Computed values

At the BSE on r²SCAN level, (SF3)(BF4) (I23) (element: S) shows a depth of the S K edge's first peak under the conduction band by the Bethe-Salpeter equation of 8.7 eV and a linear dichroism of the S K edge of 0.00 Mb.